Calculations on PbI₂ [P2₁/m] with r²SCAN+rVV10 yield a net spin moment of 0.00 μB/atom.

With a fit to the RPA's screening (on r²SCAN's bands), we obtain for NaAsS2 [Pm] an inverse screening length of 1.17 Å⁻¹.